First-principles data

Compound, Symmetry, System, Method, Remark, Result
Al3GaN2P2, P3m1, (11-20) plane strained biaxially by -1.5%, r²SCAN, -, lattice constant a 3.472 Å; lattice constant c 11.36 Å; density 3.325 g/cm³; mean distance to the nearest neighbour 2.046 Å; shortest distance from Al to its first shell of neighbours 1.881 Å; longest distance from Al to its first shell of neighbours 2.325 Å
calcium copper oxide (CaCuO2), Cmmm, -, r²SCAN, -, lattice constant a 5.392 Å; lattice constant b 11.01 Å; lattice constant c 3.149 Å; density 4.819 g/cm³; mean distance to the nearest neighbour 2.059 Å; shortest distance from Ca to its first shell of neighbours 2.423 Å
UAs, P63/mmc, -, MACE-MPA-0 (machine-learned potential), without LO-TO splitting, highest zone-center phonon 176 cm⁻¹
Pt-Ni-Cu compound PtNi3Cu2, P-3m1, -, GGA-PBEsol, -, elastic constant C13 133.2 GPa; elastic constant C33 372.7 GPa; elastic constant C44 69.08 GPa; largest spin moment on one atom 0.453 μB; Poisson's ratio (Hill average) 0.322; longitudinal speed of sound in a polycrystal 5.215 km/s
indium bismuth sulfide (InBiS2), C2/m, -, PET-OMat-S (machine-learned potential), -, formation energy -0.4 eV per atom
SiSn, P-3m1, +2% [11-20] uniaxial strain, HSE, -, mean transverse strain -0.397 %
AsCW3, Cmcm, -, r²SCAN, -, volume 14 Å³ per atom
Y2V2O7, Fd-3m, +0.75% biaxial strain in the (111) plane, GGA-PBEsol, -, volume 11 Å³ per atom